Simulation summary

Calculations on AgAu7Ga3 (space group C2/m) with r²SCAN yield a formation energy of -0.06 eV/atom.

Calculations on Na2BaBiH (space group P4/mmm) with r2SCAN+rVV10 yield a formation energy of -0.64 eV/atom.

Calculations on Ca3Ag3Sb2As (space group P-62m) with r²SCAN yield a formation energy of -0.82 eV/atom.

Calculations on Sr2Pd2Ge (space group C2/c) with r²SCAN yield a formation energy of -0.71 eV/atom.